Relaxed structures from a DFT study of C on N's site next to Ga on Al's site in AlN (P63mc)

They can include metastable forms and reference structures, such as a clean host or a free molecule. Learned potentials proposed many of the starting structures, and made any amorphous part.

A periodic cell (Al149CGaN149, charge +1, net moment 2 μB), relaxed in HSE06:
300
Lattice="15.5237 0 0 -7.7618 13.4439 0 0 0 14.9044" pbc="T T T"
N 0 1.786 1.894
N 3.098 1.777 1.895
N 6.215 1.772 1.892
N 9.315 1.793 1.896
N 12.421 1.795 1.896
N 4.677 4.379 1.872
N -1.549 4.483 1.898
N 1.553 4.467 1.894
N 7.764 4.476 1.896
N 10.869 4.482 1.896
N -3.109 7.173 1.894
N -0.013 7.177 1.895
C 3.147 7.218 1.936
N 6.251 7.182 1.877
N 9.319 7.17 1.894
N -4.664 9.857 1.895
N -1.561 9.86 1.896
N 1.512 9.911 1.889
N 4.653 9.875 1.893
N 7.754 9.857 1.896
N -6.214 12.542 1.895
N -3.111 12.543 1.895
N -0.013 12.558 1.893
N 3.101 12.555 1.897
N 6.211 12.551 1.894
Al 1.549 0.884 2.483
Al 4.657 0.887 2.481
Al 7.764 0.896 2.484
Al 10.868 0.904 2.483
Al 13.969 0.897 2.483
Al 6.235 3.545 2.487
Al -0.015 3.564 2.486
Al 3.107 3.554 2.489
Al 9.32 3.583 2.483
Al 12.417 3.584 2.483
Al 1.423 6.2 2.531
Ga 4.73 6.172 2.507
Al -1.578 6.272 2.486
Al 7.786 6.264 2.487
Al 10.867 6.273 2.483
Al -3.113 8.966 2.483
Al -0.014 8.98 2.488
Al 6.205 8.967 2.488
Al 9.31 8.962 2.482
Al 3.058 9.117 2.51
Al -4.662 11.648 2.482
Al 7.76 11.65 2.483
Al -1.559 11.654 2.482
Al 1.533 11.691 2.486
Al 4.66 11.677 2.486
N 1.55 0.894 4.381
N 4.657 0.895 4.38
N 7.763 0.897 4.382
N 10.868 0.899 4.38
N 13.971 0.898 4.38
N 0.004 3.587 4.381
N 3.107 3.582 4.384
N 6.211 3.58 4.384
N 9.316 3.586 4.38
N 12.422 3.587 4.38
N -1.55 6.276 4.381
N 1.553 6.275 4.386
N 4.662 6.262 4.448
N 7.762 6.272 4.382
N 10.868 6.274 4.38
N -3.107 8.962 4.38
N -0.002 8.966 4.383
N 3.096 8.976 4.39
N 6.202 8.959 4.383
N 9.31 8.961 4.38
N -4.66 11.65 4.38
N 7.758 11.65 4.38
N -1.554 11.652 4.38
N 1.549 11.658 4.383
N 4.655 11.654 4.381
Al 0 1.789 4.97
Al 3.104 1.783 4.97
Al 6.21 1.786 4.972
Al 9.315 1.794 4.969
Al 12.419 1.794 4.969
Al -1.553 4.481 4.971
Al 1.558 4.465 4.984
Al 4.661 4.456 4.996
Al 7.764 4.478 4.972
Al 10.868 4.481 4.968
Al -3.108 7.172 4.97
Al -0.014 7.183 4.983
Al 3.106 7.18 4.981
Al 6.224 7.175 4.989
Al 9.317 7.17 4.969
Al -4.661 9.859 4.967
Al -1.561 9.863 4.97
Al 1.536 9.874 4.985
Al 4.664 9.867 4.979
Al 7.762 9.859 4.968
Al -6.212 12.545 4.968
Al -3.108 12.546 4.967
Al -0.006 12.552 4.972
Al 3.103 12.554 4.971
Al 6.211 12.55 4.97
N 0 1.794 6.866
N 3.103 1.791 6.866
N 6.209 1.791 6.867
N 9.314 1.793 6.865
N 12.42 1.794 6.865
N -1.551 4.483 6.866
N 1.554 4.484 6.873
N 4.657 4.476 6.884
N 7.762 4.481 6.867
N 10.868 4.482 6.865
N -3.103 7.17 6.866
N 0.002 7.171 6.872
N 3.102 7.174 6.873
N 6.211 7.171 6.879
N 9.315 7.169 6.865
N -4.659 9.858 6.864
N -1.554 9.859 6.866
N 1.55 9.861 6.875
N 4.655 9.859 6.872
N 7.76 9.858 6.864
N -6.211 12.547 6.864
N -3.107 12.546 6.864
N -0.002 12.548 6.867
N 3.104 12.549 6.866
N 6.209 12.548 6.865
Al 1.551 0.894 7.453
Al 4.657 0.893 7.453
Al 7.763 0.897 7.453
Al 10.867 0.899 7.452
Al 13.971 0.897 7.452
Al -0.003 3.584 7.456
Al 3.104 3.578 7.462
Al 6.215 3.58 7.459
Al 9.317 3.584 7.452
Al 12.419 3.585 7.452
Al -1.555 6.273 7.456
Al 1.552 6.275 7.465
Al 4.657 6.273 7.459
Al 7.767 6.271 7.457
Al 10.867 6.273 7.452
Al -3.107 8.963 7.453
Al -0.005 8.966 7.459
Al 3.103 8.966 7.463
Al 6.212 8.966 7.458
Al 9.314 8.962 7.451
Al -4.659 11.65 7.451
Al -1.555 11.652 7.453
Al 1.551 11.658 7.456
Al 4.657 11.656 7.454
Al 7.761 11.652 7.452
N 1.551 0.895 9.349
N 4.656 0.895 9.349
N 7.763 0.896 9.349
N 10.867 0.898 9.349
N 13.971 0.897 9.349
N 9.316 3.585 9.348
N 12.42 3.586 9.349
N 10.868 6.274 9.349
N -3.106 8.962 9.35
N 9.313 8.962 9.348
N -4.658 11.651 9.348
N -1.553 11.651 9.349
N 4.657 11.654 9.35
N 7.761 11.651 9.349
N 0 3.585 9.352
N 3.103 3.582 9.356
N 6.212 3.583 9.353
N -1.552 6.274 9.352
N 1.554 6.275 9.363
N 4.655 6.274 9.361
N 7.764 6.273 9.352
N -0.002 8.963 9.354
N 3.104 8.963 9.362
N 6.21 8.964 9.353
N 1.552 11.654 9.351
Al 0 1.791 9.935
Al 3.104 1.786 9.936
Al 6.21 1.788 9.934
Al 9.315 1.793 9.934
Al 12.419 1.794 9.935
Al -1.554 4.481 9.937
Al 1.55 4.476 9.936
Al 4.659 4.475 9.932
Al 7.766 4.479 9.934
Al 10.868 4.481 9.935
Al -3.106 7.171 9.936
Al -0.005 7.172 9.936
Al 3.106 7.171 9.944
Al 6.216 7.171 9.931
Al 9.317 7.171 9.935
Al -4.658 9.859 9.935
Al -1.557 9.861 9.936
Al 1.547 9.865 9.933
Al 4.661 9.865 9.933
Al 7.765 9.861 9.935
Al -6.21 12.546 9.934
Al -3.107 12.546 9.935
Al -0.003 12.549 9.934
Al 6.211 12.55 9.935
Al 3.105 12.552 9.935
N 0 1.792 11.833
N 3.104 1.788 11.833
N 6.209 1.788 11.83
N 9.315 1.793 11.831
N 12.42 1.794 11.833
N -1.551 4.482 11.835
N 1.551 4.478 11.836
N 4.659 4.473 11.831
N 7.765 4.48 11.83
N 10.868 4.482 11.832
N -3.105 7.171 11.834
N -0.003 7.172 11.837
N 6.216 7.172 11.831
N 9.317 7.171 11.832
N -4.658 9.859 11.832
N -1.555 9.86 11.834
N 1.546 9.865 11.832
N 4.661 9.865 11.831
N 7.763 9.859 11.833
N -6.21 12.546 11.832
N -3.107 12.546 11.832
N -0.003 12.549 11.831
N 6.211 12.549 11.832
N 3.105 12.55 11.832
N 3.107 7.172 11.862
Al 1.551 0.892 12.417
Al 4.658 0.893 12.417
Al 7.763 0.897 12.415
Al 10.867 0.899 12.417
Al 13.971 0.897 12.417
Al -0.004 3.58 12.418
Al 3.105 3.576 12.413
Al 6.218 3.577 12.411
Al 9.317 3.584 12.417
Al 12.418 3.585 12.418
Al -1.558 6.273 12.418
Al 1.538 6.266 12.395
Al 4.678 6.261 12.39
Al 7.771 6.27 12.413
Al 10.867 6.273 12.417
Al -3.108 8.964 12.418
Al -0.006 8.968 12.417
Al 3.104 8.987 12.39
Al 6.213 8.966 12.413
Al 9.315 8.963 12.418
Al -4.659 11.65 12.417
Al -1.555 11.653 12.417
Al 1.55 11.661 12.415
Al 4.658 11.66 12.416
Al 7.762 11.652 12.417
N 1.55 0.893 14.315
N 4.657 0.894 14.316
N 7.765 0.897 14.312
N 10.868 0.899 14.316
N 13.971 0.898 14.315
N 0.001 3.585 14.319
N 3.103 3.579 14.312
N 6.219 3.577 14.306
N 9.318 3.585 14.316
N 12.421 3.586 14.317
N -1.551 6.274 14.319
N 1.547 6.27 14.321
N 4.673 6.26 14.306
N 7.767 6.269 14.31
N 10.868 6.273 14.315
N -3.107 8.963 14.316
N -0.002 8.965 14.318
N 3.101 8.984 14.305
N 6.204 8.963 14.314
N 9.311 8.961 14.317
N -4.659 11.65 14.316
N 7.759 11.65 14.316
N -1.554 11.652 14.316
N 1.551 11.66 14.312
N 4.655 11.656 14.316
Al 3.115 7.178 14.697
Al -0.001 1.788 14.899
Al 3.103 1.782 14.9
Al 6.213 1.785 14.898
Al 9.315 1.793 14.901
Al 12.419 1.794 14.901
Al -1.554 4.48 14.901
Al 1.555 4.466 14.896
Al 4.665 4.452 14.886
Al 7.766 4.477 14.899
Al 10.868 4.481 14.901
Al -3.109 7.172 14.899
Al -0.012 7.179 14.897
Al 6.226 7.172 14.887
Al 9.318 7.169 14.899
Al -4.661 9.859 14.902
Al -1.56 9.863 14.902
Al 1.536 9.878 14.897
Al 4.664 9.871 14.897
Al 7.762 9.86 14.902
Al -6.211 12.544 14.901
Al -3.108 12.545 14.901
Al -0.005 12.553 14.899
Al 3.103 12.555 14.9
Al 6.211 12.551 14.899

A periodic cell (Al149CGaN149, net moment 1 μB), relaxed in HSE06:
300
Lattice="15.5237 0 0 -7.7618 13.4439 0 0 0 14.9044" pbc="T T T"
Al 3.103 1.79 0.001
Al 6.209 1.793 0
Al 9.313 1.793 0
Al 4.655 4.471 0.003
Al 7.76 4.481 0.001
Al 10.864 4.481 -0.001
Al 6.214 7.175 0.003
Al 9.312 7.169 0
Al -4.659 9.859 0.001
Al -1.555 9.86 0.001
Al 1.543 9.87 0.003
Al 4.661 9.867 0.001
Al 7.761 9.86 0.002
Al -6.21 12.547 0
Al -3.106 12.547 0.001
Al 6.209 12.55 -0.001
Al -0.003 12.551 -0.001
Al 3.103 12.551 -0.001
N -0.005 1.782 1.895
N 3.102 1.782 1.898
N 6.216 1.779 1.897
N 9.314 1.793 1.898
N 12.418 1.793 1.897
N 1.53 4.438 1.888
N 4.676 4.408 1.887
N -1.559 4.477 1.897
N 7.767 4.478 1.901
N 10.866 4.481 1.898
N -3.113 7.171 1.895
N -0.039 7.166 1.889
N 6.283 7.191 1.887
N 9.328 7.171 1.897
N -4.655 9.859 1.898
N -1.552 9.859 1.898
N 1.538 9.897 1.896
N 4.682 9.901 1.894
N 7.769 9.866 1.899
N -6.208 12.546 1.898
N -3.105 12.545 1.898
N -0.005 12.555 1.896
N 3.105 12.556 1.899
N 6.216 12.557 1.896
C 3.099 7.187 1.966
Al 1.551 0.892 2.483
Al 4.658 0.893 2.483
Al 7.764 0.895 2.486
Al 10.866 0.901 2.485
Al 13.97 0.897 2.485
Al -0.015 3.565 2.484
Al 3.103 3.575 2.483
Al 6.224 3.564 2.49
Al 9.317 3.584 2.486
Al 12.415 3.583 2.484
Al 1.482 6.221 2.456
Al -1.574 6.269 2.484
Ga 4.698 6.252 2.514
Al 7.787 6.271 2.49
Al 10.868 6.273 2.485
Al -3.104 8.962 2.483
Al 0.005 8.961 2.479
Al 6.216 8.97 2.486
Al 9.317 8.963 2.483
Al 3.116 9.052 2.482
Al -4.656 11.651 2.484
Al -1.552 11.651 2.483
Al 1.545 11.673 2.486
Al 4.667 11.675 2.487
Al 7.764 11.654 2.484
N 1.552 0.896 4.382
N 4.659 0.895 4.383
N 7.764 0.896 4.384
N 10.867 0.898 4.383
N 13.971 0.898 4.384
N -0.001 3.583 4.382
N 3.108 3.584 4.383
N 6.216 3.579 4.389
N 9.316 3.584 4.384
N 12.419 3.585 4.382
N -1.554 6.272 4.382
N 1.55 6.27 4.368
N 7.771 6.272 4.389
N 10.869 6.273 4.384
N -3.104 8.962 4.381
N 0.002 8.963 4.379
N 3.108 8.979 4.389
N 6.212 8.962 4.386
N 9.316 8.962 4.383
N -4.657 11.651 4.382
N -1.551 11.652 4.382
N 1.552 11.658 4.385
N 4.66 11.658 4.385
N 7.762 11.653 4.383
N 4.68 6.262 4.473
Al 0 1.791 4.97
Al 3.105 1.79 4.967
Al 6.212 1.788 4.972
Al 9.315 1.793 4.97
Al 12.419 1.793 4.97
Al -1.553 4.48 4.968
Al 1.555 4.477 4.966
Al 4.664 4.464 4.99
Al 7.764 4.48 4.974
Al 10.867 4.481 4.97
Al -3.104 7.171 4.969
Al -0.001 7.172 4.962
Al 3.107 7.174 4.956
Al 6.228 7.174 4.991
Al 9.32 7.17 4.972
Al -4.656 9.859 4.968
Al -1.552 9.859 4.965
Al 1.55 9.865 4.969
Al 4.665 9.864 4.974
Al 7.765 9.86 4.969
Al -6.208 12.547 4.968
Al -3.104 12.547 4.968
Al -0.001 12.549 4.971
Al 3.106 12.551 4.97
Al 6.212 12.55 4.971
N 0 1.792 6.867
N 3.104 1.791 6.866
N 6.21 1.79 6.87
N 9.314 1.792 6.868
N 12.419 1.793 6.867
N -1.553 4.481 6.865
N 1.553 4.482 6.865
N 4.658 4.472 6.884
N 7.762 4.481 6.872
N 10.867 4.481 6.867
N -3.104 7.171 6.866
N 0 7.17 6.862
N 3.1 7.173 6.863
N 6.219 7.175 6.885
N 9.317 7.171 6.87
N -4.656 9.859 6.866
N -1.552 9.859 6.864
N 1.551 9.861 6.867
N 4.66 9.86 6.871
N 7.764 9.86 6.867
N -6.209 12.547 6.866
N -3.105 12.547 6.866
N -0.001 12.548 6.868
N 3.105 12.549 6.868
N 6.211 12.549 6.868
Al 0 3.585 7.45
Al -1.552 6.274 7.449
Al 4.656 6.274 7.445
Al -0.001 8.963 7.449
Al 1.552 0.895 7.452
Al 4.657 0.895 7.453
Al 7.762 0.896 7.454
Al 10.867 0.897 7.453
Al 13.971 0.897 7.453
Al 3.103 3.581 7.456
Al 6.212 3.581 7.46
Al 9.315 3.585 7.454
Al 12.419 3.585 7.452
Al 1.553 6.275 7.45
Al 7.767 6.273 7.46
Al 10.868 6.274 7.453
Al -3.104 8.963 7.451
Al 3.104 8.963 7.45
Al 6.213 8.966 7.459
Al 9.315 8.963 7.453
Al -4.657 11.651 7.452
Al -1.553 11.651 7.452
Al 1.552 11.653 7.452
Al 4.658 11.654 7.453
Al 7.763 11.652 7.453
N 1.552 0.895 9.35
N 13.97 0.896 9.35
N -0.002 3.584 9.347
N 12.418 3.585 9.349
N -1.554 6.274 9.347
N 4.654 6.275 9.35
N -3.106 8.963 9.349
N -0.002 8.963 9.347
N -4.658 11.651 9.35
N -1.553 11.651 9.349
N 1.551 11.653 9.35
N 4.656 0.895 9.35
N 7.761 0.896 9.351
N 10.866 0.897 9.35
N 3.102 3.583 9.353
N 6.21 3.584 9.356
N 9.314 3.585 9.351
N 1.55 6.274 9.351
N 7.763 6.273 9.356
N 10.866 6.274 9.35
N 3.103 8.963 9.352
N 6.209 8.965 9.356
N 9.314 8.963 9.351
N 4.656 11.653 9.351
N 7.762 11.652 9.351
Al -0.001 1.791 9.934
Al 3.104 1.79 9.937
Al 6.208 1.791 9.937
Al 9.314 1.793 9.937
Al 12.418 1.793 9.935
Al -1.554 4.481 9.933
Al 1.549 4.479 9.932
Al 4.656 4.482 9.934
Al 7.763 4.48 9.938
Al 10.866 4.481 9.936
Al -3.106 7.171 9.934
Al -0.004 7.171 9.931
Al 3.103 7.17 9.935
Al 6.208 7.17 9.935
Al 9.314 7.171 9.938
Al -4.658 9.859 9.936
Al -1.554 9.859 9.935
Al 1.549 9.86 9.932
Al 4.656 9.861 9.935
Al 7.763 9.86 9.938
Al -6.21 12.547 9.936
Al -3.106 12.547 9.936
Al -0.002 12.548 9.935
Al 3.104 12.549 9.935
Al 6.209 12.548 9.936
N -0.002 1.79 11.831
N 3.103 1.791 11.834
N 6.207 1.792 11.834
N 9.313 1.793 11.834
N 12.417 1.792 11.832
N -1.556 4.481 11.83
N 1.548 4.477 11.829
N 4.654 4.482 11.834
N 7.761 4.481 11.834
N 10.864 4.481 11.833
N -3.109 7.171 11.831
N -0.008 7.172 11.828
N 3.099 7.171 11.841
N 6.205 7.17 11.836
N 9.312 7.171 11.834
N -4.659 9.859 11.834
N -1.555 9.859 11.833
N 1.547 9.862 11.831
N 4.655 9.861 11.832
N 7.761 9.859 11.835
N -6.21 12.547 11.834
N -3.106 12.547 11.834
N -0.003 12.549 11.833
N 3.103 12.549 11.832
N 6.209 12.548 11.833
Al 1.551 0.895 12.419
Al 4.656 0.895 12.421
Al 7.76 0.897 12.419
Al 10.865 0.897 12.419
Al 13.969 0.896 12.418
Al -0.006 3.581 12.416
Al 3.102 3.583 12.417
Al 6.209 3.584 12.418
Al 9.313 3.585 12.421
Al 12.416 3.584 12.418
Al -1.56 6.272 12.415
Al 1.538 6.268 12.402
Al 4.656 6.273 12.417
Al 7.761 6.273 12.418
Al 10.864 6.274 12.419
Al -3.107 8.963 12.419
Al -0.004 8.964 12.418
Al 3.101 8.972 12.408
Al 6.208 8.964 12.419
Al 9.313 8.963 12.421
Al -4.658 11.651 12.42
Al -1.554 11.652 12.42
Al 1.55 11.655 12.418
Al 4.656 11.655 12.418
Al 7.761 11.652 12.42
N 1.55 0.895 14.317
N 4.656 0.896 14.318
N 7.761 0.898 14.316
N 10.865 0.898 14.317
N 13.968 0.896 14.315
N -0.009 3.579 14.311
N 3.1 3.582 14.313
N 6.21 3.585 14.313
N 9.312 3.585 14.318
N 12.414 3.584 14.316
N -1.563 6.27 14.311
N 1.526 6.262 14.302
N 4.646 6.277 14.329
N 7.76 6.272 14.313
N 10.863 6.272 14.315
N -3.107 8.962 14.317
N -0.002 8.963 14.317
N 3.099 8.975 14.312
N 6.207 8.965 14.315
N 9.312 8.962 14.319
N -4.658 11.651 14.318
N -1.553 11.652 14.318
N 1.55 11.657 14.314
N 4.655 11.656 14.314
N 7.76 11.652 14.318
Al 3.068 7.174 14.826
Al -0.004 1.788 14.902
Al 12.417 1.792 14.903
Al -1.558 4.479 14.901
Al 1.544 4.466 14.898
Al -3.112 7.169 14.902
Al -0.019 7.17 14.9

A periodic cell (Al149CGaN149, charge -1), relaxed in HSE06:
300
Lattice="15.5237 0 0 -7.7618 13.4439 0 0 0 14.9044" pbc="T T T"
Al 0 1.793 0.002
Al 3.104 1.796 -0.001
Al 6.209 1.796 -0.001
Al 9.313 1.793 0.002
Al 12.418 1.792 0.002
Al -1.552 4.482 0.002
Al 10.865 4.482 0.002
Al -3.106 7.169 0.001
Al 0.003 7.168 -0.001
Al 9.31 7.168 -0.001
Al -4.659 9.858 0.001
Al -1.552 9.858 0.001
Al 1.555 9.857 -0.001
Al 7.758 9.857 -0.001
Al -6.211 12.548 0.001
Al -3.105 12.549 0.001
Al 0 12.548 0.001
Al 3.104 12.546 0.002
Al 6.208 12.546 0.002
N -0.001 1.793 1.9
N 3.1 1.784 1.894
N 6.213 1.784 1.894
N 9.314 1.793 1.9
N 12.418 1.792 1.899
N 4.656 4.422 1.851
N -1.553 4.481 1.9
N 1.554 4.482 1.896
N 7.759 4.482 1.896
N 10.866 4.481 1.9
N -3.106 7.171 1.897
N -0.01 7.171 1.894
N 3.053 7.2 1.85
N 6.26 7.2 1.851
N 9.323 7.171 1.894
N -4.656 9.86 1.898
N -1.555 9.86 1.898
N 1.546 9.867 1.894
N 4.656 9.856 1.896
N 7.767 9.867 1.894
N -6.21 12.547 1.897
N -3.105 12.546 1.898
N -0.001 12.547 1.897
N 3.104 12.548 1.9
N 6.208 12.548 1.9
Al 1.552 0.895 2.485
Al 4.656 0.897 2.483
Al 7.761 0.895 2.485
Al 10.866 0.896 2.486
Al 13.971 0.896 2.486
Al 0.005 3.588 2.487
Al 3.11 3.581 2.489
Al 6.203 3.581 2.489
Al 9.308 3.588 2.487
Al 12.418 3.585 2.486
Al -1.554 6.275 2.485
Al 1.552 6.281 2.489
Ga 4.656 6.274 2.546
Al 7.761 6.281 2.489
Al 10.867 6.275 2.485
Al -3.106 8.962 2.484
Al 0 8.962 2.483
Al 3.098 8.959 2.489
Al 6.215 8.959 2.489
Al 9.312 8.962 2.483
Al 4.656 11.645 2.487
Al -4.658 11.651 2.484
Al -1.553 11.651 2.484
Al 1.55 11.651 2.485
Al 7.762 11.651 2.485
N 1.547 0.888 4.383
N 4.656 0.887 4.383
N 7.766 0.888 4.383
N 10.866 0.896 4.384
N 13.97 0.896 4.384
N 3.092 3.55 4.384
N 6.221 3.55 4.384
N 0 3.585 4.385
N 9.313 3.585 4.385
N 12.418 3.584 4.384
N -1.563 6.274 4.383
N 1.515 6.281 4.384
N 7.798 6.281 4.384
N 10.875 6.274 4.383
N -3.106 8.963 4.383
N -0.009 8.967 4.383
N 3.08 8.99 4.384
N 6.233 8.991 4.384
N 9.322 8.967 4.383
N -4.657 11.651 4.383
N -1.554 11.651 4.383
N 1.547 11.659 4.383
N 4.656 11.651 4.385
N 7.766 11.659 4.383
C 4.656 6.274 4.466
Al 0.001 1.794 4.967
Al 3.1 1.781 4.97
Al 6.212 1.781 4.97
Al 9.311 1.794 4.967
Al 12.418 1.792 4.968
Al -1.551 4.482 4.967
Al 1.565 4.489 4.964
Al 4.656 4.461 4.99
Al 7.747 4.489 4.964
Al 10.864 4.482 4.967
Al -3.106 7.171 4.97
Al -0.012 7.172 4.97
Al 3.087 7.18 4.99
Al 6.226 7.18 4.99
Al 9.325 7.172 4.97
Al 4.656 9.843 4.964
Al -4.656 9.86 4.969
Al -1.555 9.86 4.969
Al 1.544 9.868 4.97
Al 7.769 9.868 4.97
Al -6.21 12.547 4.97
Al -3.106 12.545 4.969
Al -0.001 12.547 4.97
Al 3.104 12.545 4.967
Al 6.209 12.545 4.967
N -0.001 1.791 6.867
N 3.1 1.781 6.871
N 6.212 1.781 6.871
N 9.314 1.791 6.867
N 12.418 1.792 6.867
N 4.656 4.441 6.906
N -1.555 4.481 6.867
N 1.551 4.481 6.869
N 7.762 4.481 6.869
N 10.867 4.481 6.867
N -3.105 7.172 6.869
N -0.013 7.173 6.871
N 3.069 7.19 6.906
N 6.243 7.19 6.906
N 9.325 7.173 6.871
N -4.655 9.86 6.868
N -1.556 9.86 6.868
N 1.543 9.868 6.871
N 4.656 9.859 6.869
N 7.769 9.868 6.871
N -6.209 12.547 6.869
N -3.106 12.545 6.868
N -0.002 12.547 6.869
N 3.103 12.549 6.867
N 6.21 12.549 6.867
Al 0.001 3.586 7.448
Al 9.312 3.586 7.448
Al 4.656 6.274 7.382
Al 4.656 11.65 7.448
Al 1.55 0.894 7.454
Al 4.656 0.894 7.453
Al 7.763 0.894 7.454
Al 10.866 0.896 7.451
Al 13.971 0.896 7.451
Al 3.101 3.576 7.458
Al 6.212 3.576 7.458
Al 12.418 3.585 7.451
Al -1.556 6.274 7.454
Al 1.543 6.275 7.458
Al 7.77 6.275 7.458
Al 10.869 6.274 7.454
Al -3.106 8.963 7.454
Al -0.002 8.963 7.453
Al 3.098 8.97 7.458
Al 6.215 8.97 7.458
Al 9.315 8.963 7.453
Al -4.658 11.651 7.454
Al -1.553 11.651 7.454
Al 1.55 11.654 7.454
Al 7.762 11.654 7.454
N -0.005 3.582 9.348
N 9.318 3.582 9.348
N 4.656 6.274 9.321
N 4.656 11.656 9.348
N 1.549 0.894 9.352
N 4.656 0.894 9.352
N 7.764 0.894 9.352
N 10.867 0.897 9.351
N 13.97 0.897 9.351
N 3.096 3.578 9.356
N 6.217 3.578 9.356
N 12.418 3.584 9.351
N -1.556 6.273 9.352
N 1.541 6.27 9.356
N 7.771 6.27 9.356
N 10.869 6.273 9.352
N -3.106 8.963 9.352
N -0.003 8.964 9.352
N 3.102 8.973 9.356
N 6.211 8.973 9.356
N 9.316 8.964 9.352
N -4.658 11.651 9.352
N -1.553 11.651 9.352
N 1.551 11.655 9.352
N 7.762 11.655 9.352
Al -0.002 1.793 9.936
Al 3.103 1.79 9.936
Al 6.21 1.79 9.936
Al 9.314 1.793 9.936
Al 12.418 1.792 9.936
Al -1.553 4.48 9.936
Al 1.548 4.479 9.934
Al 4.656 4.486 9.911
Al 7.765 4.479 9.934
Al 10.866 4.48 9.936
Al -3.105 7.17 9.938
Al -0.003 7.17 9.936
Al 3.108 7.168 9.911
Al 6.204 7.168 9.911
Al 9.316 7.17 9.936
Al -4.658 9.859 9.938
Al -1.553 9.859 9.938
Al 1.55 9.861 9.936
Al 4.656 9.863 9.934
Al 7.763 9.861 9.936
Al -6.211 12.548 9.938
Al -3.105 12.547 9.938
Al 0 12.548 9.938
Al 3.105 12.548 9.936
Al 6.208 12.548 9.936
N -0.002 1.792 11.834
N 3.104 1.788 11.832
N 6.209 1.788 11.832
N 9.314 1.792 11.834
N 12.418 1.792 11.835
N -1.554 4.481 11.834
N 1.547 4.479 11.828
N 4.656 4.48 11.816
N 7.766 4.479 11.828
N 10.867 4.481 11.834
N -3.105 7.17 11.835
N -0.005 7.172 11.832
N 3.103 7.171 11.816
N 6.21 7.171 11.816
N 9.318 7.172 11.832
N -4.657 9.859 11.835
N -1.554 9.859 11.835
N 1.548 9.862 11.832
N 4.656 9.864 11.828
N 7.765 9.862 11.832
N -6.21 12.547 11.835
N -3.105 12.546 11.835
N -0.001 12.547 11.835
N 3.104 12.549 11.834
N 6.209 12.549 11.834
Al 1.552 0.897 12.421
Al 4.656 0.896 12.42
Al 7.761 0.897 12.421
Al 10.866 0.896 12.422
Al 13.971 0.896 12.422
Al 0 3.585 12.422
Al 3.104 3.586 12.407
Al 6.209 3.586 12.407
Al 9.313 3.585 12.422
Al 12.418 3.585 12.422
Al -1.553 6.274 12.421
Al 1.552 6.273 12.407
Al 4.656 6.274 12.403
Al 7.76 6.273 12.407
Al 10.866 6.274 12.421
Al -3.106 8.962 12.422
Al -0.001 8.963 12.42
Al 3.105 8.962 12.407
Al 6.208 8.962 12.407
Al 9.313 8.963 12.42
Al -4.658 11.651 12.422
Al -1.553 11.651 12.422
Al 1.552 11.651 12.421
Al 4.656 11.651 12.422
Al 7.761 11.651 12.421
N 1.55 0.895 14.317
N 4.656 0.896 14.316
N 7.762 0.895 14.317
N 10.866 0.896 14.32
N 13.97 0.896 14.32
N -0.002 3.584 14.319
N 3.099 3.582 14.3
N 6.214 3.582 14.3
N 9.314 3.584 14.319
N 12.418 3.585 14.32
N -1.554 6.273 14.317
N 1.546 6.271 14.3
N 4.656 6.274 14.295
N 7.766 6.271 14.3
N 10.867 6.273 14.317
N -3.106 8.963 14.319
N -0.001 8.963 14.316
N 3.104 8.969 14.3
N 6.209 8.969 14.3
N 9.314 8.963 14.316
N -4.658 11.651 14.319
N -1.553 11.651 14.319
N 1.552 11.653 14.317
N 4.656 11.652 14.319
N 7.761 11.653 14.317
Al 1.556 4.484 14.902
Al 4.656 4.479 14.887
Al 7.756 4.484 14.902
Al 3.102 7.171 14.887
Al 6.211 7.171 14.887
Al 4.656 9.853 14.902
